Calculated properties

ordered SrHf0.5Zr0.5O3 in P4/mbm | PBE | atomic volume 14.1 Å³/atom
MoOs2Al in Fm-3m | LDA | atomic volume 14.0 Å³/atom
K2TaVO6 in Fm-3m | GW (G0W0@PBEsol) | calculated smallest direct gap 1.502 eV
SnZn3Zr4O12 in Im-3 | PBEsol | calculated density 6.020 g/cm3 | mean NN distance 2.081 Å | a 7.835 Å | average of the 6 shortest interatomic distances from the Zr site 2.096 Å